First-principles data

We ran HSE06 on a beryllium–boron defect pair (Be$_{Si}$–B$_{C}$) in 4H-SiC (4H polytype, charge 0, spin 1/2, on the hexagonal site of Si and the quasi-cubic site of C, about Cs symmetry, nucleus: Si with 4 C at 1.86 to 1.90 Å, 3.68 Å from the atom with the most spin, mean of 2 alike) (remark: this charge is never the stable one; probably depends on the cell's size; the isotropic part lacks core polarization) and found that its ²⁹Si Fermi contact term is 10.9 MHz and its ²⁹Si anisotropic hyperfine parameter b (with A∥ = a + 2b) is -0.63 MHz.
We ran r²SCAN+rVV10 on a C atom (bonded to 3 H and N; 2.6 Å above the adsorbate-free surface's top heavy atom; one of 5 alike) of intact adsorbed HfCp(NMe2)3 on clean (010) surface of β-Ga$_{2}$O$_{3}$ (0.73 nm⁻² coverage) (remark: the surface is metastable, as it has a lower form; partly dissociated, with a bond stretched by over 18%; a bond of the surface opens) and found that its distance from C to its nearest bonded H neighbour is 1.08 Å, its largest bonded C–H distance is 1.09 Å and its d(C–N) is 1.49 Å.
We ran LDA on r²SCAN+rVV10 geometries on a shorted capacitor of polar (Pca21) Hf0.5Zr0.5O2 (111) between Rh(111) electrodes (6 cation planes thick, ordered alloy, fcc Rh strained to fit the film, abrupt single-domain model, polarization counted from cubic fluorite, with 1 O removed for each outermost cation at its top interface, polarized away from the top interface) (remark: the same calculation in HSE06 missed its lab check) and found that its electron injection barrier at the electrode from which the polarization points away is 1.37 eV, its n-type Schottky barrier with polarisation pointing towards the interface is 1.77 eV, its hole SBH at the interface on the tail side of the polarization vector is 2.59 eV and its Schottky barrier for holes Φ$_{Bp}$ (P toward the contact) is 2.19 eV.
When substitutional copper (Cu$_{Ge}$) in Ge (at the measured lattice, charge 0, spin 1/2, about Cs symmetry, nucleus: Ge with 4 Ge at 2.45 to 2.48 Å, 3.95 Å from the atom with the most spin, mean of 2 alike) is calculated with DD-PBE0 on HSE06 geometries (remark: probably depends on the cell's size; sensitive to the k-mesh; the isotropic part lacks core polarization), the isotropic hyperfine coupling A$_{iso}$ of the ⁷³Ge nucleus is -2.25 MHz and the b(⁷³Ge) (hyperfine tensor with A∥ = a + 2b) is -0.97 MHz.
When H$_{2}$O(ads) → OH(ads) + H(ads) on Rh(211) at a CH$_{2}$CHCH$_{2}$ precoverage of 2.8 nm⁻² (simulation cell of 1.07 nm² in the surface plane) is calculated with harmonic transition-state theory on rev-vdW-DF2 (remark: this method missed its lab check on clean surfaces' barriers), the log10 k$_{fwd}$ (s⁻¹) at 200 °C is 6.5, the log10 k$_{fwd}$ (s⁻¹) at 300 °C is 7.5, the log10 k$_{fwd}$ (s⁻¹) at 400 °C is 8.3 and the base-10 logarithm of the per-site reverse rate constant in s⁻¹ at 300 °C and unit coverages is 5.5.
When outward diffusion of O at the Ir(111) surface (1.7 O atoms/nm², from its most stable site 2.15 to 4.3 Å deep to that up to 2.15 Å deep) is calculated with r²SCAN+rVV10 on rescaled rev-vdW-DF2 geometries (remark: not checked against measurements; magnetic, but relaxed without spin; the saddle leads to a state with a displaced host atom; not the effective barrier, as the route passes a lower minimum that would trap the atom), the saddle-point energy relative to the initial site, ZPE not included is 2.23 eV.
We ran optB88-vdW//rev-vdW-DF2 on the reaction SiH3CH3* → SiH2CH3* + H* on Si-terminated CoSi2(111) precovered with 3.6 CO per nm² (1.12 nm² cell) (remark: not checked against measurements) and found that its energy change of the surface reaction, each species adsorbed on its own is -0.33 eV.
We ran rev-vdW-DF2 with HSE06 band edges on Pd on As's site in As2Se3 (space group C2/m) (on the 4i site with 3 Se neighbours at a mean 2.47 Å, with the pure elements as reservoirs) (remark: not checked against measurements) and found that its midgap formation energy is 0.55 eV and its thermodynamically stable charge state at E$_{F}$ = E$_{VBM}$ + E$_{g}$/2 is -1 e.
We ran r²SCAN on HSE06 geometries on a hydrogen–vacancy defect pair (H$_{i}$–v$_{Y}$) in cubic Y$_{2}$O$_{3}$ (charge -1, spin 1/2, on the Y site with 6 O at a mean 2.28 Å, about C1 symmetry, nucleus: O with 3 Y at 2.15 to 2.19 Å, 3.25 Å from the atom with the most spin, mean of 2 alike) (remark: this charge is never the stable one; in a test radical the isotropic part was over 25% off the all-electron value) and found that its isotropic hyperfine interaction with the oxygen-17 nucleus is -5.49 MHz and its uniaxial hyperfine constant b of the oxygen-17 nucleus (A∥ = a + 2b) is -6.02 MHz.
When solid Cr(thd)2(bipy) (molecular crystal, space group Pbcn, 4 formula units per primitive cell) is calculated with rev-vdW-DF2 (remark: this method missed its lab check on differences between like compounds; this functional's sublimation energies depend on the pseudopotentials), the ΔE$_{sub}$ (static, no vibrations) is 167.2 kJ mol⁻¹, the enthalpy of sublimation at 298 K, estimated as the static sublimation energy minus 2RT is 162.3 kJ mol⁻¹, the intermolecular cohesive energy (molecules fixed in their crystal conformation) is 177.8 kJ mol⁻¹ and the monomer relaxation energy E(optimized) − E(crystal geometry) is -10.6 kJ mol⁻¹.
We ran LAK on r²SCAN geometries on an O atom (bonded to 4 In; 3.57 Å from the defect) at an O vacancy holding one H (charge +1; as H on metal; the missing O was bonded to 4 In; nearest metals In at 2.2 Å, In at 2.4 Å, In at 2.6 Å, In at 2.7 Å and Ga at 2.9 Å) in amorphous In-Ga oxide (In:Ga = 3:1) (remark: such values missed their lab check; a learned potential made the glass) and found that its ¹⁷O NMR quadrupolar coupling parameter C_Q is 2.64 MHz.
We ran LAK ΔSCF on r²SCAN geometries on an O atom (bonded to 1 Si at 1.57 Å and 1 La at 2.24 Å with an angle of 120°; bonded to the added La; 3.5 Å into the amorphous SiO2 from the electrode's outer plane) at La on Si's site (3.9 Å into the amorphous SiO2 from the electrode's outer plane) in a stack of amorphous SiO2 between Mo(110) electrodes with 1.8 more O per nm² (remark: atoms' shifts narrowly missed their lab check; one small model of the interface; the stack has a lower, rebuilt form; includes a wider rearrangement of the stack; atoms move off their sites; the oxide's binding energies are probably too high) and found that its O 1s CEBE (zero at E$_{F}$, scale calibrated to one measured line) is 529.68 eV.
When a missing germanium atom (v$_{Ge}$) in rutile GeO$_{2}$ (space group No. 136) (total magnetic moment 2 μB for q = -2 and 1 μB for q = -3) is calculated with HISS (remark: such values missed their lab check), the vertical emission energy for radiative capture of an electron by the defect in charge state -2 is 0.88 eV, the E$_{abs}$ for electron photoemission to the conduction band from q = -3 (vertical) is 4.12 eV, the E$_{em}$ for hole capture at q = -3 (vertical, if radiative) is 0.92 eV and the vertical hole photoionization energy of the defect in charge state -2 is 4.16 eV.
We ran PBEsol on diffusion of the pair of substitutional S and a vacancy on Sc sites along the Σ5 (310)[001] symmetric tilt grain boundary in L12 Al3Sc (remark: not checked against measurements; a path might leave an antisite behind; may depend on the cell's width; a lower path may exist) and found that its minimum migration barrier over directions, relative to the bulk value is -0.60 eV and its migration barrier in the easiest direction minus the bulk's, plus the segregation energy is -2.35 eV.
We ran r2SCAN on aluminum-site vanadium in YAl$_{3}$N$_{4}$ (space group No. 8) (atomically ordered alloy, substitution at the 2a Wyckoff site, 4 neighbouring N atoms, average site–N distance 1.95 Å) and found that its unpaired-electron count n$_{unp}$ at a net charge of +2 is 0.0, its unpaired-electron count n$_{unp}$ at a net charge of +1 is 1, its unpaired-electron count n$_{unp}$ at a net charge of 0 is 2, its unpaired-electron count n$_{unp}$ at a net charge of -1 is 3, its μ_V in the PAW sphere at defect charge state q = +1 is 0.96 μ_B and its μ_V in the PAW sphere at defect charge state q = 0 is 1.76 μ_B.
When the protolytic elimination of HCl from SiHClF$_{2}$ + HF to form SiHF$_{3}$ in the gas phase is calculated with ωB97X-D3(BJ), the reacting Si-Cl bond length in reactant 1 is 2.02 Å, the Mayer's bond order for the reacting silicon-chlorine bond in the first-listed reactant is 1.23, the Si partial charge in the first reactant (Hirshfeld scheme) is 0.52 e, the internuclear distance of the reacting H–F bond in the second reactant is 0.93 Å and the H-F Mayer BO (reacting bond, reactant 2) is 0.97.
We ran HSE06 ΔSCF on r²SCAN geometries on an O atom (neighbours Zn at 1.95 Å (which has 4 O), Zn at 1.96 Å (4 O), Zn at 1.96 Å (4 O), Zn at 2.01 Å (4 O)) in amorphous ternary oxide containing indium and zinc in a mole ratio of 1 to 5 (defect-free quenched configuration #4) (remark: not checked against measurements; a learned potential made the glass) and found that its core-electron binding energy shift ΔCEBE of O 1s from the O mean in the defect-free film is 0.20 eV.
When an intermediate of the gas-phase ligand exchange Ru(acac)2(CO)2 + AlH3 → RuH(acac)(CO)2 + AlH2(acac) (singlet, with both the old and the new bonds; acac: acetylacetonate) is calculated with ωB97X-D3(BJ), the entropy change from the isolated reactants at 298 K and 1 bar is -145.9 J/(mol K), the r(Ru–Al) for the extra bond linking the two reactants is 2.83 Å, the Mayer bond order of the extra ruthenium–aluminum bond connecting the two reactant fragments is 0.29 and the net Hirshfeld charge on the first reactant moiety is 0.12 e.
When the reaction Si-C + HCl → Si-Cl + H-C of one molecule with one Si-C bond in amorphous silicon oxycarbide with 9% C and no H (modelled as Si42C10O64) (at one 1.97 Å bond picked for a low transition state, with the attacked Si bonded to 2 O and 2 C, and the leaving C to 4 Si at angles of 84°, 104° and 129° to the bond, in the product) is calculated with r²SCAN+rVV10 (remark: the glass is a bond-switching model), the net Bader charge of the silicon atom under attack is 3.01 e, the partial charge (Bader) on the leaving C is -2.18 e, the partial charge (Bader) on the molecule's Cl is -0.71 e and the q$_{Bader}$(transferred H) is 0.09 e.
We ran HISS on In on Hf's site near the interface of amorphous HfO2 on amorphous InGa3Zn2O8 (5.7 Å into the amorphous HfO2 from interface 2, at a site bonded to 7 O) (remark: one site in one model; includes a wider rearrangement of the stack; involves a charge at which the stack's own anions bond to each other; not converged with the cell's size; the same calculation in HSE06 missed its lab check) and found that its effective correlation energy U for defect charge q = 0 is -1.27 eV.
We ran r²SCAN ΔSCF on an In atom (neighbours O at 2.14, 2.15, 2.19 and 2.25 Å; H at 1.76 Å; nearest metal Ga at 3.22 Å; 1.76 Å from the defect) at an O vacancy holding one H (charge -1; as H on metal; the missing O was bonded to 1 In, 1 Ga and 1 Zn; nearest metals Zn at 1.7 Å, Ga at 1.9 Å, In at 2.6 Å, Ga at 3.0 Å and Ga at 3.4 Å) in amorphous In-Ga-Zn-O (In:Ga:Zn = 1:2:1) (remark: not checked against measurements; a learned potential made the glass; it may ionize in a larger cell; metals trap two of the electrons, and in HSE06 such forms are almost never as stable as charge +1; without the cell's charged background, about 0.2 eV higher per unit of positive charge) and found that its core-electron binding energy shift ΔCEBE of In 3d from the In mean in the defect-free film is -0.13 eV.
When the reaction Ta(NH)F5* → Ta(NH)F4* + F* on N-terminated ε-TaN(10-11) is calculated with rev-vdW-DF2 (remark: this method missed its lab check), the reaction barrier measured from the adsorbed reactant is 0.08 eV.
When Pd migration by the interstitial mechanism in Ni2Si (space group Pnma) (axes b < a < c) is calculated with PBEsol on r²SCAN geometries (remark: not checked against measurements; the whole cell distorts, so it may depend on the cell's size), the migration energy along [010] is 1.39 eV, the migration barrier in all three dimensions is 1.46 eV and the formation energy of the highest transition state for Pd migration, referenced to bulk Pd is 4.57 eV.
We ran HSE06 on O-site C near the a-SiO$_{2}$/a-InGaZnO$_{4}$ interface (z = 2.5 Å into amorphous InGaZnO$_{4}$, with z = 0 at interface 2) (remark: one site in one model; one charge is only metastable; the glass itself may hold the carrier; includes a wider rearrangement of the stack; an unsure charge correction; this method missed its lab check) and found that its (+6/+5) charge transition level above the VBM of amorphous InGaZnO$_{4}$ is 3.58 eV.
We ran HISS on a missing tellurium atom (v$_{Te}$) in ZnTe (total magnetic moment 0 μB for q = +2 and 1 μB for q = +1) (remark: one charge is never the lowest (negative U); such values missed their lab check) and found that its ΔE$_{rel}$ at q = +2, initial geometry q = +1 is 0.99 eV and its ΔE$_{rel}$ at q = +1, initial geometry q = +2 is 0.56 eV.
We ran transition-state theory on r²SCAN+rVV10 on the reaction O-H* + SbCl3 → O-SbCl2* + HCl (first ligand exchange) on hydroxylated (0001) surface of α-Al$_{2}$O$_{3}$ with a bridging OH density of 15.3 nm⁻² (1.37 nm² slab cell) (remark: this method missed its lab check on barriers; a higher saddle may lie on the way) and found that its common logarithm of the rate constant in s⁻¹ for the adsorbed reactant to cross the barrier at 400 °C is 7.1.
When gaseous GaMe3(PH3) (name: trimethyl(phosphine)gallium) is calculated with G0W0@ωB97X-D3(BJ)//ωB97X-D3(BJ), the IE of occupied level 1, numbered from the top with degenerate levels merged is 9.2 eV.
We ran r²SCAN+rVV10 on the etch step (*Si)2(*SiF)SiF → the surface without it + SiF2(g) (SiF2 leaving, with its neighbour's F; doped with As; As in place of a subsurface Si, two bonds from the site) on Si(100)-(2×1), with one F on each dimer atom (1.18 nm² cell) (remark: this method missed its lab check on barriers; a state is metallic, and so sensitive to the k-mesh; for the first to leave a perfect terrace; for very heavy doping, and the dopant's effect is uncertain by about 0.1 eV; the saddle may be that of another motion) and found that its reaction barrier height is 3.92 eV, its ΔE‡_rev (from an intermediate) is 1.01 eV and its overall reaction barrier, taken as the greatest climb from any state to a later one on the energy profile including desorption is 4.32 eV.
When the reaction Ru(acac)2(CO)2* + O* → Ru(acac)(CO)2* + CH3C(O)2CHC(CH3)O* on Ru(0001) precovered with 5.0 O per nm² (1.59 nm² cell, acac: acetylacetonate) is calculated with RPBE//rev-vdW-DF2 (remark: a lower path, on which other bonds change too, may exist; only an estimate, as no saddle converged), the E$_{TS}$ − E$_{IS}$, with the reactants adsorbed separately as the initial state is 1.10 eV.
When the reaction CoCp(CO)2 → Co(C5H5)(CO)* + CO* (dissociative adsorption) on bare Pt(111) facet (1.07 nm² slab cell) is calculated with RPBE//r²SCAN+rVV10 (remark: r2SCAN+rVV10 missed its lab check on barriers; a structure isn't fully relaxed; its electronic state is in doubt), the forward reaction barrier from the adsorbed state is 0.36 eV, the transition state energy with respect to the isolated reactants is -0.51 eV and the reverse activation barrier E$_{a}$(rev) is 0.58 eV.
We ran ωB97M-V//r²SCAN+rVV10 on pyridine adsorbed on amorphous Ta2O5 with 4.7 OH per nm² (coverage 0.79 per nm², intact) (remark: not checked against measurements; distant slab atoms move, so it may depend on the cell's size; one small patch, and a learned potential made the glass; the surface is metastable, as it has a lower form) and found that its adsorption energy (negative if bound) is -1.54 eV.
We ran HSE06 on r²SCAN+rVV10 geometries on a bilayer of H-MoSTe (S-Mo-Te from the bottom) in AbA CbC stacking (bottom-up stacking notation, uppercase anions) (remark: not checked against measurements; rough, as the gap is nearly or fully closed) and found that its Γ-point valence band edge referenced to the upper vacuum level is -3.378 eV, its contribution of layer 1 from the bottom to the valence band maximum is 98 %, its contribution of layer 2 from the bottom to the valence band maximum is 2 %, its conduction band minimum at K relative to the top vacuum level is -3.236 eV, its layer 1 character of the conduction-band minimum (bottom layer = 1) is 0.00 % and its layer 2 character of the conduction-band minimum (bottom layer = 1) is 100 %.